Ba2NF (10-14)/Nd2S3 (100) interface by r²SCAN+rVV10 with HSE06 band edges (remark: 4f levels left out) → valence offset (film less substrate) 0.97 eV, conduction offset (film less substrate) 1.38 eV
Ag/InAlP2 (001) metal-semiconductor junction by r²SCAN with HSE06 band edges (remark: this method failed a lab check: a barrier's change between two contacts on one III–V crystal; this method failed a lab check: a barrier's change between two nitrides or other such compounds on Si or Ge) → electron barrier 1.19 eV, hole barrier 1.05 eV
I4/mmm Pt2Si(100) on Fm-3m NiO(100) by r²SCAN+rVV10 with HSE06 band edges (remark: this method failed a lab check: a barrier's change between two metals on one substrate) → electron barrier 2.90 eV, hole barrier 1.72 eV
GdScO3 (110)/ZnO (10-10) interface by r²SCAN+rVV10 with HSE06 band edges (remark: 4f levels left out) → valence offset (film less substrate) -1.02 eV, conduction offset (film less substrate) 2.74 eV
ZnSiAs2 (110)/InGaP2 (100) [zincblende (110)] stack by r²SCAN+rVV10 → work of separation 1.81 J/m², shortest distance across 2.28 Å, interface dipole -0.06 eV
Fm-3m PaN(110) on Fm-3m CrN(100) by r²SCAN+rVV10 with HSE06 band edges (remark: this method failed a lab check: a barrier's change between two metals on one substrate) → electron barrier 0.44 eV, hole barrier 1.18 eV
F-43m BN(110) on Fd-3m La2Zr2O7(110) by r²SCAN+rVV10 with HSE06 band edges → valence offset (film less substrate) 0.59 eV, conduction offset (film less substrate) 0.84 eV
I41md TaP(101) on Cm B4C(010) by r²SCAN+rVV10 with HSE06 band edges (remark: this method failed a lab check: a barrier's change between two metals on one substrate) → electron barrier 1.96 eV, hole barrier 1.82 eV